Computed values

compound & symmetry & system & functional & remark & activation energy for vacancy-mediated diffusion at equilibrium, referenced to the most stable site [eV] \\
\hline
cubic tungsten & Pm-3n & Co in solid solution & r2SCAN meta-GGA & this method missed its lab check on differences between solutes & 6.65 \\